{"compound": "4H-SiC", "space_group": "P63mc", "system": "interstitial Ti, 4H polytype, charge +1, spin 3/2, about C3v symmetry, nucleus: Si with 4 C at 1.79 to 1.98 Å and 1 Ti at 2.22 Å, 2.22 Å from the atom with the most spin, mean of 3 alike", "method": "DD-PBE0 on HSE06 geometries", "remark": "the isotropic part lacks core polarization", "isotropic ²⁹Si hyperfine parameter A_iso [MHz]": -4.46, "axial spin-dipolar term b of the ²⁹Si A-tensor (A∥ = a_iso + 2b) [MHz]": -2.24}
{"compound": "diamond cubic Si", "space_group": "Fd-3m", "system": "S on Si's site, charge +1, spin 1/2, about C3v symmetry, nucleus: Si with 4 Si at 2.35 to 2.37 Å, 3.76 Å from the atom with the most spin, mean of 6 alike", "method": "HSE06 hybrid DFT", "remark": "the isotropic part lacks core polarization", "isotropic ²⁹Si hyperfine parameter A_iso [MHz]": -9.63, "axial spin-dipolar term b of the ²⁹Si A-tensor (A∥ = a_iso + 2b) [MHz]": -0.59}